formula  space group  case  functional  remark  overall reaction energy, normalised to the number of atoms removed [eV]
NiCl2(10-14) with a single NiCl2 unit added  -  reaction Ni* + 2 Cl* + Hhfac(g) → NiCl(hfac)(g) + HCl(g) at the added Ni atom (originally bonded to 4 Cl), 1.44 nm^2 surface supercell  r2SCAN+rVV10  this method missed its lab check on which materials etch  1.18
non-crystalline HfO2 with 6.7 F atoms per square nanometre  -  reaction Hf* + 4 F* + 2 pyridine(g) → Hf vacancy + HfF4(py)2(g) (py = pyridine) at a top Hf atom (originally bonded to 5 F and 1 O), 1.19 nm^2 surface supercell  ωB97M-V//r2SCAN+rVV10  not checked against measurements; one patch of a glass that a learned potential made; the surface is metastable, as it has a lower form  2.20
(010) surface of fluorinated β-Ga2O3, 11.6 F atoms/nm²  -  reaction Ga* + 3 F* + 2 Sn(acac)2(g) → Ga vacancy + GaF(acac)2(g) + 2 SnF(acac)(g) at a top Ga atom (originally bonded to 3 F and 2 O), 1.37 nm^2 surface supercell  ωB97M-V//r2SCAN+rVV10  r2SCAN+rVV10 missed its lab check on which materials etch; the surface is metastable, as it has a lower form  3.43
α-AlF3(01-12) plus one AlF3 unit  -  reaction Al* + 3 F* + 3 HCl(g) → AlCl3(g) + 3 HF(g) at the added Al atom (originally bonded to 5 F), 1.92 nm^2 surface supercell  HSE06-D3(BJ)//r2SCAN+rVV10  r2SCAN+rVV10 missed its lab check on which materials etch  3.66
bulk solid Al2O3  R-3c  etch reaction 1/2 Al2O3(s) + 3 HCl(g) + 2 CO(g) → AlCl3(CO)2(g) + 1.5 H2O(g)  r2SCAN+rVV10  the last uptake includes an O atom's return to its site  0.57
(100) HfF4 surface  -  reaction Hf* + 4 F* + 3 HCOOH(g) → Hf vacancy + HfF(HCOO)3(g) + 3 HF(g) at a top Hf atom (originally bonded to 6 F), 1.52 nm^2 surface supercell  ωB97M-V//r2SCAN+rVV10  r2SCAN+rVV10 missed its lab check on which materials etch  3.98
(10-14) MnCl2 surface  -  reaction Mn* + 2 Cl* + pyridine(g) → Mn vacancy + MnCl2(py)(g) (py = pyridine) at a top Mn atom (originally bonded to 5 Cl), 1.58 nm^2 surface supercell  RPBE//r2SCAN+rVV10  not checked against measurements  0.21
(0001) LaF3 surface  -  reaction La* + 3 F* + 3 HBr(g) → La vacancy + LaBr3(g) + 3 HF(g) at a top La atom (originally bonded to 9 F), 1.33 nm^2 surface supercell  ωB97M-V//r2SCAN+rVV10  r2SCAN+rVV10 missed its lab check on which materials etch  6.48
amorphous ZrF4  -  reaction Zr* + 4 F* + 2 Al(CH3)3(g) → Zr vacancy + ZrF2(CH3)2(g) + 2 AlF(CH3)2(g) at a top Zr atom (originally bonded to 6 F), 1.39 nm^2 surface supercell  HSE06-D3(BJ)//r2SCAN+rVV10  r2SCAN+rVV10 missed its lab check on which materials etch; one site of one small amorphous model  3.28
amorphous HfF4  -  reaction Hf* + 4 F* + 3 Zn(C2H5)2(g) → Hf vacancy + HfF(C2H5)3(g) + 3 ZnF(C2H5)(g) at a top Hf atom (originally bonded to 6 F), 1.39 nm^2 surface supercell  RPBE//r2SCAN+rVV10  r2SCAN+rVV10 missed its lab check on which materials etch; one site of one small amorphous model  4.34
amorphous GaF3  -  reaction Ga* + 3 F* + Hhfac(g) → Ga vacancy + GaF2(hfac)(g) + HF(g) at a top Ga atom (originally bonded to 5 F), 1.39 nm^2 surface supercell  HSE06-D3(BJ)//r2SCAN+rVV10  r2SCAN+rVV10 missed its lab check on which materials etch; one site of one small amorphous model  1.96
ZnF2(110)  -  reaction Zn* + 2 F* + 2 CH4(g) → Zn vacancy + Zn(CH3)2(g) + 2 HF(g) at a top Zn atom (originally bonded to 5 F), 1.65 nm² cell  HSE06-D3(BJ)//r2SCAN+rVV10  r2SCAN+rVV10 missed its lab check on which materials etch  5.21